First-principles data

HSE06 on r2SCAN geometries predicts that S-doped InN (P63mc, 2.78% of N sites substituted, 8.9×10²⁰ cm⁻³) (neutral dopants in a periodic supercell, undoped r2SCAN lattice parameters, without SOC) (remark: this method missed its lab check) has a Burstein–Moss shift of the undoped host at the same electron concentration in the rigid-band approximation of 1.732 eV, an electron optical mass (pristine host, rigid-band model, same carrier concentration) of 0.383 mₑ and a ħω_p (unscreened, undoped host in the RBA, equal electron density) of 1.79 eV.

r2SCAN gives a Zn atom (neighbours O at 1.89, 1.95, 1.96 and 1.96 Å; nearest metal In at 2.91 Å) in In-Ga-Zn oxide (amorphous, 10:1:1 metal atomic ratio) (quenched structure 6, no defects) (remark: not checked against measurements; a learned potential made the glass) an initial-state chemical shift of the Zn 1s binding energy from its mean in the defect-free film of -0.51 eV.

r2SCAN+rVV10 predicts that an F atom (bonded to Hf of the surface) of reacted F2 (split into 2 × F (on Hf)) on a-HfO<sub>2</sub> (6.7 F/nm²) (0.84 nm⁻² coverage) (remark: one small patch, and a learned potential made the glass; the surface is metastable, as it has a lower form; other products may be lower) has a F–Hf bond length to the surface of 1.92 angstrom and a height relative to the topmost heavy atom of the surface before adsorption of -1.5 angstrom.

r2SCAN+rVV10//rev-vdW-DF2 predicts that the reaction Ru(dmpd)2* + O* → Ru(CH3C(CH)CHC(CH2)CH3)(dmpd)* + OH* on Ru(0001) (dmpd: 2,4-dimethylpentadienyl) (remark: this method puts whole depositions too far uphill) has a reaction energy with each species adsorbed separately of -2.42 eV.

LAK on r2SCAN geometries predicts that a Ga atom (bonded to 4 O; 2.51 Å from the defect) at interstitial H (charge -1; as a hydroxyl; nearest metals Ga at 2.3 Å, Ga at 2.5 Å, Ga at 2.5 Å, Zn at 3.0 Å and Zn at 3.5 Å) in Ga-Zn-O in the amorphous phase (Ga:Zn at. ratio 1:2) (remark: such values missed their lab check; a learned potential made the glass; metals trap two of the electrons, and in HSE06 such forms are almost never as stable as charge +1) has a gallium-71 quadrupolar coupling C_Q of 11.2 MHz.

r2SCAN gives an O atom (bonded to 3 Ga; 2.67 Å from the defect) at an O vacancy holding one H (charge -1; as H on metal; the missing O was bonded to 2 Ga and 1 Zn; nearest metals Ga at 1.4 Å, Ga at 1.8 Å, Zn at 2.8 Å, Ga at 3.2 Å and Ga at 3.3 Å) in Ga-Zn-O in the amorphous phase (Ga:Zn at. ratio 5:1) (remark: such values missed their lab check; a learned potential made the glass; metals trap two of the electrons) a ¹⁷O quadrupolar coupling constant C_Q of 5.78 MHz and an EFG asymmetry parameter η of 0.39.

r2SCAN gives an unsupported (11-20) film with a thickness of 1 nm, made of trigonal Ni<sub>2</sub>Al<sub>3</sub> (space group P-3m1) (5-layer slab at 300 K, current in the [0001] direction, from site projections within atomic spheres) a layer-resolved ballistic conductance fraction (layer 1 from the top, mixed Al–Ni plane) of 23.7 %, a layer-resolved ballistic conductance fraction (layer 2 from the top, mixed Al–Ni plane) of 18.8 % and a layer-resolved ballistic conductance fraction (layer 3 from the top, mixed Al–Ni plane) of 15.0 %.

RPBE at r2SCAN's lattice predicts that a nitrogen atom occupying an oxygen lattice site neighboring an indium atom occupying a tin lattice site in alpha-tin monoxide (q = -1, point group Cs) has a ⟨d(N–Sn)⟩ over 3 Sn neighbors of the defect N of 2.163 angstrom.

PBEsol ΔSCF on r2SCAN+rVV10 geometries gives a C atom (in C2H6Al; bonded to 3 H and Al; C-Al 1.99 Å) of the adsorbed product of the step O-H* + AlMe3 → O-AlMe2* + CH4 on (010) β-Ga<sub>2</sub>O<sub>3</sub> hydroxylated to 5.8 bridging and 5.8 terminal OH/nm² (0.73 nm⁻² coverage) (remark: its lab check passed, but had no case like this; the product may have lower forms) a binding energy E<sub>b</sub> of the carbon 1s level with respect to the vacuum level of the surface without adsorbates (calibrated to one measured line) of 287.94 eV.

rev-vdW-DF2 with HSE06 band edges predicts that interstitial Pt in ZrSiO4 (space group I41/amd) (with the pure elements as reservoirs) (remark: a lower state may be missing; not checked against measurements) has a ΔH<sub>f</sub> (E<sub>F</sub> = E<sub>VBM</sub> + E<sub>g</sub>/2) of 6.02 eV and a most stable charge state with the Fermi level at midgap of 0.00 e.

ωB97M-V/SMD//B3LYP-D4 with no outer waters predicts that the aqueous-phase ligand exchange [Fe(C<sub>2</sub>H<sub>4</sub>NO<sub>2</sub>)(H<sub>2</sub>O)<sub>4</sub>]⁺ + C<sub>2</sub>H<sub>4</sub>NO<sub>2</sub>⁻ → [Fe(C<sub>2</sub>H<sub>4</sub>NO<sub>2</sub>)<sub>2</sub>(H<sub>2</sub>O)<sub>2</sub>] + 2 H<sub>2</sub>O (ligand, in any protonation state: glycinate) (remark: this method missed its lab check; the method's mean absolute error on like measurements is 9.3 log units) has a log₁₀ K<sub>bind</sub> (25 °C) of 9.6 and a standard Gibbs free energy of reaction at 25 °C of -54.7 kJ/mol.

rev-vdW-DF2 gives the band of the antisymmetric Mo-N stretch of NH bonded to three Mo (the lower in wavenumber of 2 such; one mode per cell) at the reacting site after the step NH2* → NH* + H* (earlier: NH2 is adsorbed alone) on bare Mo(110) (1.1 nm² cell) (remark: the product may have lower forms) a bond length averaged over the stretching bonds of 2.110 angstrom.